Simulation summary

tetragonal SnSc₂PbO₆ (space group P4/mmm, no. 123), lattice fixed to that of PbTi₂SnO₆ / PBEsol / ⟨dNN⟩: 2.100 Å / mean distance d_avg of the 6 nearest atoms from the Sc site: 1.972 Å